RbKCl2 [P4/mmm], (110) surface, 13.1 Å film; DFT-PBE; surface formation energy: 0.1 J/m^2
orthorhombic ZnSb(010), 7.8 Å film; PET-OMat-S+D3(BJ) (machine-learned potential); surface formation energy: 0.5 J/m^2
ZnSnPAs [R3m], (11-20) surface, 4.1 Å film; DFT-PBE; surface formation energy: 0.4 J/m^2
FeB-type TiSi [Pnma], (100) surface, 9.7 Å film; BLYP; surface formation energy: 1.8 J/m^2
PdAuSn$_8$ intermetallic [C222], (010)-oriented surface, 17.3 Å film; DFT-PBEsol; surface formation energy: 0.5 J/m^2
w-BN(11$\bar{2}$0) [P6$_3$mc], 3.8 Å film; DFT-PBE; surface formation energy: 2.5 J/m^2
ThOS(100) [P4/nmm], 7.9 Å film; DFT-PBEsol; surface formation energy: 1.1 J/m^2
silver lithium sulfide AgLiS [Cmcm], (100)-oriented surface, 6.8 Å film; PBE+D3 (remark: doubtful: it includes the strain energy of another functional's geometry); surface formation energy: 0.6 J/m^2